Calculations on one sulfur atom introduced into the amorphous WN structure (in one cell, at the highest saddle of the easiest endless path, with nearby atoms N 2.17, W 2.25, W 2.26, W 2.58, W 2.64, W 2.84 Å away) with r²SCAN (remark: a learned potential made the glass) yield a Bader atomic charge q(S) of -0.78 e, an est. partial vol. of S of 17.9 Å^3 and a largest displacement of any host atom (here W) of 1.30 angstrom.
With r²SCAN, we obtain for diffusion of interstitial S in ruthenium oxide in P4_2/mnm, tetragonal (highest saddle for diffusion along [001], S coordinated by 2 O and 1 Ru, host Ru off lattice sites) (remark: run without spin, though r2SCAN would give the crystal moments) a q_Bader(S) of 1.06 e and a S Bader volume of 10.8 Å^3.